Simulation summary

Formula  Method  Remark  Young's modulus [GPa]
amorphous Fe77B8P15 (at.%)  r2SCAN  a learned potential made the glass  145.834